First-principles data

- Al4AsP3 in P-43m: PET-MAD-S 1.6+D3(BJ) (machine-learned potential) longitudinal speed of sound in a polycrystal 7.117 km/s, transverse speed of sound in a polycrystal 4.068 km/s, elastic Debye temperature 489.4 K
- cubic MgZn3Se4 in Pm-3m, No. 221: PET-OMat-S (machine-learned potential) elastic Debye temperature 314.1 K
- monoclinic Cd6SeS5 in Cm, No. 8: r²SCAN mean distance from Se to its 4 nearest neighbours 2.640 Å, mean distance from S to its 4 nearest neighbours 2.549 Å
- rhombohedral SiGe in R-3m, No. 166: GGA-PBEsol calculated band gap 0.3 eV [experimental value: Si0.5Ge0.5 (alloy, amorphous): optical gap 1.43 eV (film, hydrogenated a-Si,Ge:H, about 50 at.% Ge, magnetron sputtered, Tauc plot)]
- rhombohedral Ca2Mg3In in R-3m, No. 166, Sn-for-Mg substitution (SnMg), sublattice concentration 1/12: GGA-PBEsol substitution energy -1.0 eV
- triclinic In4AsPO10 in P1, No. 1: GGA-PBE lattice constant a 5.365 Å, lattice constant b 6.523 Å, lattice constant c 7.037 Å
- monoclinic SnSi5C6 in Pm, No. 6, P-for-Si substitution (PSi) (site 1 of 5), sublattice concentration 1/10: GGA-PBEsol substitution energy 1.6 eV
- orthorhombic YMn2GeC in Cmcm, No. 63, (100)-oriented surface, slab thickness = 7.4 Å: GGA-PBEsol mean distance to the nearest neighbour 2.051 Å, distance between the film's outermost nuclei 5.758 Å, shortest distance between two atoms 1.782 Å
- Cd2MgZnS3Te in Pm: r²SCAN calculated band gap 1.6 eV
- β-moly disilicide, vanadium-for-Mo substitution, doped with 16.7% vanadium: GGA-PBE (remark: doubtful) net spin moment of the cell 0.360 μB, largest spin moment on one atom 0.172 μB
- rhombohedral Bi2Te2Se in R-3m, No. 166, 2D slab, thickness 1 layer: PBE0@PBE calculated smallest direct gap 2.282 eV [experimental value: bulk Bi2Te2Se (R-3m): band gap 0.3 eV]
- orthorhombic TaNb2C3 in Immm, No. 71, (010)-oriented surface, slab thickness = 6.7 Å: GGA-PBE mean distance to the nearest neighbour 2.166 Å, distance between the film's outermost nuclei 4.657 Å, shortest distance between two atoms 2.086 Å
- orthorhombic CuSn3O4 in Pmm2, No. 25, neutral O vacancy (VO) (next to 2 Cu and 2 Sn), 32-atom simulation cell, with respect to the elemental phases: GGA-PBE (remark: doubtful: it includes the strain energy of another functional's geometry) formation energy 2.2 eV
- RuAl2 in I4/mmm, neutral H interstitial, 27-atom cell, Al-rich: SevenNet-l3i5 (machine-learned potential) formation energy 0.5 eV
- hexagonal tungsten mononitride in P63mc, No. 186, (10-10)-oriented surface, slab thickness = 5.0 Å: r²SCAN+SOC (remark: doubtful) density of states within about 0.4 eV of the Fermi level 0.741 states/eV per atom
- monoclinic HfTiSi4 in P2/c, No. 13, (001)-oriented surface, slab thickness = 12.1 Å: GGA-PBE density of states within about 0.2 eV of the Fermi level 0.474 states/eV per atom
- wurtzite cadmium monoxide in P63mc, No. 186, neutral Cd vacancy (VCd), 36-atom supercell: HSE06 calculated widest gap near the Fermi level 0.535 eV, calculated gap between filled and empty levels 0.165 eV, net spin moment of the cell 2 μB, largest spin moment on one atom 0.449 μB [experimental value: undoped CdO (rocksalt, Fm-3m): band gap 0.84 eV (300 K, indirect)]
- 1T-SnSe2 in P-3m1, sheet, 1 layer: PBEsol+D3(BJ)+SOC ionization potential 5.9 eV
- trigonal CsScW2O8 in P-3m1, No. 164: LDA (remark: doubtful: it includes the strain energy of another functional's geometry) formation energy -2.8 eV/atom
- monoclinic Te2GeO6 in P21/c, No. 14, (010)-oriented surface, slab thickness = 10.3 Å: r²SCAN electron affinity 4.1 eV
- FeNi in P-6m2, (11-20) surface, 6.3 Å film: GGA-PBE magnetic moment 1.8 μB/atom
- In2AlGaO6 in R3: PBE+D3 (remark: doubtful: it includes the strain energy of another functional's geometry) formation energy -1.9 eV/atom
- orthorhombic WMo7N8 in Pmm2, No. 25, neutral N vacancy (VN) (site 3 of 4), 32-atom supercell: r²SCAN mean outward shift of the defect site's first shell of neighbours -0.022 Å, largest shift of a host atom 0.055 Å
- orthorhombic Ir2Co3 in Immm, No. 71, (001)-oriented surface, slab thickness = 12.9 Å: GGA-PBE work function 4.9 eV
- Sc3Sb2AsSe3Te6, 2D slab: HSEsol (remark: doubtful: it includes the strain energy of another functional's geometry) energy of mixing from ScSbSeTe2 and ScAsSeTe2 as such sheets -2.437 meV/atom
- Y2ScInN4 in I4/mmm, neutral In vacancy, 32-atom cell: r²SCAN (remark: doubtful: the moment doesn't fit the electron count, so bands are partly filled on this k-mesh) net spin moment of the cell 2.259 μB, largest spin moment on one atom 0.273 μB
- B2 RuZr in Pm-3m, No. 221, (110)-oriented surface, slab thickness = 11.4 Å: GGA-PBE work function 3.7 eV
- tetragonal Zr3GeO8 in I-42m, No. 121, Nb-for-Zr substitution (NbZr) (4-fold site), sublattice concentration 1/6: GGA-PBEsol (remark: doubtful: it includes the strain energy of another functional's geometry) substitution energy 3.4 eV
- tetragonal niobium monophosphide in I41md, No. 109, (110)-oriented surface, slab thickness = 7.0 Å: GGA-PBEsol mean distance to the nearest neighbour 2.448 Å, distance between the film's outermost nuclei 5.967 Å, shortest distance between two atoms 2.376 Å
- tetragonal Ti4AgCu in P4/mmm, No. 123, (110)-oriented surface, slab thickness = 8.2 Å: GGA-PBEsol surface energy 2.1 J/m2
- monoclinic Ta3CN2 in Cm, No. 8, O-for-N substitution (ON) (site 1 of 2), sublattice concentration 1/12: SevenNet-l3i5 (machine-learned potential) substitution energy -1.0 eV
- orthorhombic WMo in Imma, No. 74, (001)-oriented surface, slab thickness = 18.0 Å: GGA-PBEsol (remark: doubtful: it includes the strain energy of another functional's geometry) surface energy 3.4 J/m2